DFT results

With ωB97M-V//ωB97X-D3(BJ), we obtain for Ga(NH2)(g) dissociating to Ga(g) and NH2(g) (remark: not checked against measurements) a bond dissociation energy (BDE) at 0 K of 3.66 eV. With r2SCAN + T-matrix and Boltzmann transport, we obtain for Pb on Ga's site in zinc-blende GaAs [F-43m] (charge +1, no free-carrier scattering, 1e20 defects/cm³) (remark: this method missed its lab check on dopants that give free carriers) a phonon thermal conductivity at 300 K with the defect's mass mismatch but unchanged force constants of 25.0 W m⁻¹ K⁻¹. Calculations on a Zn interstitial defect in α-quartz SiO2 with DFT (r2SCAN) yield a nearest-neighbour distance dNN of Zn (neighbour: O), charge +2 of 1.97 Å, a nearest-neighbour distance dNN of Zn (neighbour: O), charge +1 of 2.18 Å, a nearest-neighbour distance dNN of Zn (neighbour: O), charge 0 of 2.15 Å and a nearest-neighbour distance dNN of Zn (neighbour: Si), charge -2 of 2.31 Å. Calculations on the metal atom (of those within 4 Å) whose 1s level changes most at interstitial H (charge +1) in amorphous In-Ga-Zn oxide (In:Ga:Zn = 2:3:1) with HSE06 on r2SCAN geometries (remark: such values missed their lab check; a learned potential made the glass) yield an average magnitude of C_Q(⁷¹Ga) over 5 such Ga sites of 18.9 MHz, a minimum magnitude of C_Q(⁷¹Ga) over 5 such Ga sites of 8.5 MHz, a max abs(C_Q) of ⁷¹Ga for 5 sites with Ga as that atom of 26.3 MHz and a 1σ spread in the absolute ⁷¹Ga quadrupole coupling constant C_Q across 5 sites where the atom is Ga of 7.7 MHz.